When Mn₃PtN antiperovskite (on the lattice of Mn3CuN) is calculated with r²SCAN, the electronic density of states near the Fermi level (within about 0.2 eV) is 0.423 states/eV per atom, the degree of spin polarisation around EF is -26.20 % and the maximum local spin moment is 3.331 μB.